Calculated properties

Ga5Ba6O(10-14) surface (No. 167), outermost layer half a layer of Ba, subsurface Ba and 2 Ga and, on the other side, outermost layer half a layer of Ba, subsurface Ba | r²SCAN | mean E_surf: 0.54 J m-2 | half the trace of the mean surface stress tensor (tensile positive): 0.7 N/m
C14 TiCr2 (P63/mmc), (10-11) surface, ending in Cr over TiCr and, on the other side, ending in TiCr over Ti | r²SCAN | mean E_surf: 3.25 J m-2 | half the trace of the mean surface stress tensor (tensile positive): 2.8 N/m
Rb4CdBr6 (R-3c), (10-11) surface, ending in Br over 2 Rb and, on the other side, ending in Rb over Br | r2SCAN+rVV10 | mean E_surf: 0.27 J m-2 | occupied surface-state energy relative to the VBM: 0.27 eV | half the trace of the mean surface stress tensor (tensile positive): 0.1 N/m
NaCo2Mo2O10H3 (C2/m), (110) surface, ending in Na (out of NaCoH) over O and, on the other side, ending in H over O, CoH (out of NaCoH) and O | r2SCAN+U | mean E_surf: 0.55 J m-2 | occupied surface-state energy relative to the VBM: 0.14 eV | offset of the empty surface band minimum below the bulk CBM: 0.34 eV | half the trace of the mean surface stress tensor (tensile positive): -0.4 N/m
Sr2Zn4InGe3 (P-4m2), (001) surface, ending in Sr over Ge and, on the other side, ending in Zn over InGe | r²SCAN | mean E_surf: 0.98 J m-2 | half the trace of the mean surface stress tensor (tensile positive): -0.3 N/m
CdCuAgGeSe4(101) surface (No. 82), outermost layer half a layer of Cd, subsurface Se | r2SCAN+rVV10 | mean E_surf: 0.55 J m-2 | half the trace of the mean surface stress tensor (tensile positive): -0.1 N/m
Sr6Ni5O15 (R32), (11-20) surface, ending in 3 Sr over 3 O and, on the other side, ending in 2 Sr over SrO2 | r2SCAN+U | mean E_surf: 0.89 J m-2 | occupied surface-state energy relative to the VBM: 0.40 eV | half the trace of the mean surface stress tensor (tensile positive): 1.1 N/m
chalcopyrite SnZnAs2(101) surface (No. 122), outermost layer half a layer of Zn, subsurface As | r2SCAN+rVV10 | mean E_surf: 0.93 J m-2 | half the trace of the mean surface stress tensor (tensile positive): 1.2 N/m
SrPd3Al2 (P6/mmm), (10-10) surface, ending in Al over 2 Pd and, on the other side, ending in SrPd over Al | r²SCAN | mean E_surf: 1.28 J m-2 | half the trace of the mean surface stress tensor (tensile positive): 1.6 N/m
SnBeAg2S4(103) surface (No. 82), outermost layer S, subsurface Sn and, on the other side, outermost layer Ag, subsurface S | r²SCAN | mean E_surf: 0.56 J m-2 | half the trace of the mean surface stress tensor (tensile positive): 0.4 N/m
HgAg2GeTeSe3(110) surface (No. 8), outermost layer half a layer of Hg, subsurface Te and, on the other side, outermost layer half a layer of Hg, subsurface Se | r2SCAN+rVV10 | mean E_surf: 0.37 J m-2 | half the trace of the mean surface stress tensor (tensile positive): 0.1 N/m
PtFe5(001) surface (No. 65), outermost layer Fe2Pt, subsurface 3 Fe and, on the other side, outermost layer 3 Fe, subsurface Fe2Pt | r²SCAN | mean E_surf: 2.38 J m-2 | half the trace of the mean surface stress tensor (tensile positive): 2.3 N/m
Al8Ni4Y(101) surface (No. 139), outermost layer half a layer of Al, subsurface Al and Ni2Al2 and, on the other side, outermost layer half a layer of Al, subsurface YNi2Al2 | r²SCAN | mean E_surf: 1.80 J m-2 | half the trace of the mean surface stress tensor (tensile positive): 1.2 N/m
Y6Pt13Al4 (Im-3m), (110) surface, ending in 2 Y over 4 Pt and, on the other side, ending in Y2Pt3Al2 over 2 Y | r²SCAN | mean E_surf: 1.67 J m-2 | half the trace of the mean surface stress tensor (tensile positive): 1.9 N/m
Sc2VO8As(101) surface (No. 119), outermost layer Sc, subsurface 2 O, O and VO and, on the other side, outermost layer Sc, subsurface 2 O, O and OAs | r²SCAN | mean E_surf: 0.90 J m-2 | occupied surface-state energy relative to the VBM: 0.37 eV | half the trace of the mean surface stress tensor (tensile positive): 0.2 N/m
CaAl2Ge2 (P-3m1), (10-10) surface, ending in AlGe over AlGe and, on the other side, ending in Ca over AlGe | r²SCAN | mean E_surf: 1.13 J m-2 | half the trace of the mean surface stress tensor (tensile positive): 0.7 N/m
Co2ZnGa (I4/mmm), (001) surface, ending in 2 Co over ZnGa and, on the other side, ending in ZnGa over 2 Co | r²SCAN | mean E_surf: 1.92 J m-2 | half the trace of the mean surface stress tensor (tensile positive): 2.3 N/m
NiLaSi2(010) surface (No. 63), outermost layer Ni, subsurface 2 Si and, on the other side, outermost layer La, subsurface Si | r²SCAN | mean E_surf: 1.76 J m-2 | half the trace of the mean surface stress tensor (tensile positive): 1.8 N/m
Mg4YSr3(100) surface (No. 123), outermost layer Sr3Y, subsurface 4 Mg and, on the other side, outermost layer 4 Mg, subsurface Sr3Y | r²SCAN | mean E_surf: 0.69 J m-2 | half the trace of the mean surface stress tensor (tensile positive): 0.5 N/m
simple cubic BiBaO3(210) surface, outermost layer BaO, subsurface BiO2 and, on the other side, outermost layer BiO2, subsurface BaO | r²SCAN | mean E_surf: 0.64 J m-2 | half the trace of the mean surface stress tensor (tensile positive): 1.2 N/m
MnFe2AuN (P4/mmm), (001) surface, ending in MnAu over Fe2N and, on the other side, ending in Fe2N over MnAu | r²SCAN | mean E_surf: 1.49 J m-2 | half the trace of the mean surface stress tensor (tensile positive): 1.5 N/m
Sn2PtPdBa(001) surface (No. 129), outermost layer half a layer of Ba, subsurface Pt and, on the other side, outermost layer half a layer of Ba, subsurface Sn | r²SCAN | mean E_surf: 0.87 J m-2 | half the trace of the mean surface stress tensor (tensile positive): 0.3 N/m
Fe2Al3 (I4/mmm), (101) surface, ending in half a plane of Al over Al and Al and, on the other side, ending in half a plane of Al over Fe | r²SCAN | mean E_surf: 2.05 J m-2 | half the trace of the mean surface stress tensor (tensile positive): 1.1 N/m
ordered Ba0.5Ca0.5AuIn(10-11) surface (No. 164), outermost layer Ca, subsurface Au and, on the other side, outermost layer Au, subsurface In | r²SCAN | mean E_surf: 0.75 J m-2 | half the trace of the mean surface stress tensor (tensile positive): 0.1 N/m
Sn6NiCa2(100) surface (No. 38), outermost layer NiSn4, subsurface Ca2Sn2 and, on the other side, outermost layer Ca2Sn2, subsurface NiSn4 | r²SCAN | mean E_surf: 0.76 J m-2 | half the trace of the mean surface stress tensor (tensile positive): 0.2 N/m
ZrBaO3(110) surface (No. 140), outermost layer ZrO2, subsurface BaO and, on the other side, outermost layer BaO, subsurface ZrO2 | r²SCAN | mean E_surf: 1.17 J m-2 | occupied surface-state energy relative to the VBM: 0.76 eV | half the trace of the mean surface stress tensor (tensile positive): 1.6 N/m
Al8Cr4Y(101) surface (No. 139), outermost layer Al, subsurface Al and Cr2Al2 and, on the other side, outermost layer YCr2Al2, subsurface Al | r²SCAN | mean E_surf: 1.64 J m-2 | half the trace of the mean surface stress tensor (tensile positive): 0.3 N/m
Hf6Co16Si7 (Fm-3m), (100) surface, ending in 4 Co over 4 Co and Hf and, on the other side, ending in Hf4Si3 over 4 Co | r²SCAN | mean E_surf: 2.54 J m-2 | half the trace of the mean surface stress tensor (tensile positive): 1.6 N/m
Zr2InC MAX phase (P63/mmc), (0001) surface, ending in Zr over C and, on the other side, ending in In over Zr | r²SCAN | mean E_surf: 1.74 J m-2 | half the trace of the mean surface stress tensor (tensile positive): 2.4 N/m
ordered Ba0.25Sr0.75O(100) surface (No. 221), outermost layer BaSrO2, subsurface Sr2O2 and, on the other side, outermost layer Sr2O2, subsurface BaSrO2 | r²SCAN | mean E_surf: 0.49 J m-2 | half the trace of the mean surface stress tensor (tensile positive): 1.8 N/m
Mn12Sm2P7(21-30) surface (No. 174), outermost layer Mn, subsurface P (out of MnP), Mn, P, Mn, Mn (out of MnP), Mn and SmMnP and, on the other side, outermost layer Mn, subsurface P (out of MnP), Mn (out of MnP) and Mn | r²SCAN | mean E_surf: 1.59 J m-2 | half the trace of the mean surface stress tensor (tensile positive): 0.3 N/m
TaCa3O6(11-20) surface (No. 148), outermost layer O, subsurface Ca and, on the other side, outermost layer O, subsurface 2 Ca | r²SCAN | mean E_surf: 0.81 J m-2 | half the trace of the mean surface stress tensor (tensile positive): 0.5 N/m